Calculated properties

| Crystal | Space group | Method | Result |
|---|---|---|---|
| TiScN2 | C2/m, #12 | r²SCAN | K0 250 GPa |
| MgZnSnO4 | P4122 | r²SCAN | calculated band gap Eg 2.89 eV |